Compound; System; Theory; Remark; Result; experimental value
tetragonal Ti4O5(101) contact to TiO2(101) [I41/amd]; -; r2SCAN+rVV10 with HSE06 band edges; this method failed a lab check: a barrier's change between two metals on one substrate; "φBn 0.07 eV; φBp 3.52 eV"; -
YAlO3(100) (orthorhombic perovskite type) with a CuPd(110) overlayer; -; r2SCAN+rVV10 with HSE06 band edges; -; φBn 3.81 eV; -
LiNbO3(11−20) (lithium niobate type) with a Sb(0001) overlayer; -; r2SCAN+rVV10 with HSE06 band edges; -; φBn 1.25 eV; -
La2O3(0001) (A-type sesquioxide type) with a Pt(001) overlayer; -; r2SCAN+rVV10 with HSE06 band edges; -; φBn 2.98 eV; -
film of MgIn on diamond(111); -; r2SCAN with HSE06 band edges; this method failed its lab check; "φBn 4.39 eV; φBp 0.91 eV"; -
Lu3Si5 on GaN(000-1); -; r2SCAN with HSE06 band edges; this method failed its lab check; "φBn -0.20 eV; φBp 3.35 eV"; -
amorphous Zn0.8Si0.2O0.87N0.22 deposited on GaN; -; r2SCAN with hybrid band edges; "a learned potential made the glass; this method failed a lab check: barrier for electrons"; conduction-band offset ΔEc (Zn0.8Si0.2O0.87N0.22 relative to GaN) 0.529 eV; -
HfO2(210) (polar orthorhombic hafnia structure) with a NiAl(110) overlayer; -; r2SCAN+rVV10 with HSE06 band edges; -; φBn 2.44 eV; -
film of Ir2Si on Si(110), with segregated Al; -; r2SCAN with HSE06 band edges; this method failed its lab check; "φBn 0.63 eV; φBp 0.49 eV"; -
film of Pt2Ge on AlGaN2(0001); -; r2SCAN with HSE06 band edges; this method failed its lab check; "φBn 2.43 eV; φBp 1.75 eV"; -
fcc Au(111) contact to hexagonal CdSe(0001)A; -; r2SCAN+rVV10 with HSE06 band edges; this method failed a lab check: a barrier's change between two metals on one substrate; "φBn 0.50 eV; φBp 0.95 eV"; Au on CdSe: Schottky barrier for electrons = 0.49 eV (298 K, vacuum-cleaved surface, photoresponse)
LaOBr(001) (matlockite type) with an Y(0001) overlayer; -; r2SCAN+rVV10 with HSE06 band edges; -; φBn 0.76 eV; -
Te in place of P at the interface of TiN(001) on InP(001); 1.43×10¹⁴ per cm²; DFT (r2SCAN); "the Fermi level reaches a band edge; a lone dopant may differ; an idealized interface; this method failed its lab check on Si and Ge"; "Schottky barrier height for electrons, φBn 0.30 eV; SBH for holes 0.73 eV"; -
CsCl-type NdCd(110) contact to tetragonal CdZnTe2(100) [zincblende (110)]; -; r2SCAN+rVV10 with HSE06 band edges; "this method failed a lab check: a barrier's change between two metals on one substrate; 4f levels left out"; "φBn 0.42 eV; φBp 1.11 eV"; -
Hf-terminated SrHfO3(010) (orthorhombic perovskite type) with a Tl(0001) overlayer; -; r2SCAN+rVV10 with HSE06 band edges; -; φBn 2.22 eV; -
film of V2B3 on β-Ga2O3(001); -; r2SCAN with HSE06 band edges; this method failed its lab check; "φBn 0.22 eV; φBp 3.97 eV"; -